First-principles data

crystal	symmetry	functional	remark	result
Ti₆VSn intermetallic	Amm2	r2SCAN	-	mean Bader charge (Ti) 0.46 e; mean Bader charge (V) -0.97 e; mean Bader charge (Sn) -1.80 e
Sc₁₁Ni₄Al₉ intermetallic	Cmmm	r2SCAN	metallic, and in good metals electrons carry most of the heat	bulk over shear modulus 1.58; longitudinal sound speed 6.73 km/s; transverse sound speed 3.94 km/s; mean sound speed 4.37 km/s; Debye temperature 497 K; minimum lattice thermal conductivity 1.2 W/(m K)
C₁₁H₁₆Cl₂CuN₄	P-1	r2SCAN+rVV10	-	elastic constant (C44) 13.5 GPa; elastic constant (C55) 6.4 GPa; elastic constant (C66) 6.3 GPa; elastic constant (C14) -3.4 GPa; elastic constant (C15) 2.4 GPa; elastic constant (C16) -3.2 GPa
magnesium palladium antimonide Mg₃Pd₁₂Sb	P4/mmm	r2SCAN	-	interband ε2 (3 eV) 11; interband ε2 (5 eV) 5.2